First-principles data

At the r²SCAN level, the (1 0 0) facet of CoFeTa4 (I422) (12.1 Å film) shows a surface energy σ of 3.13 J/m².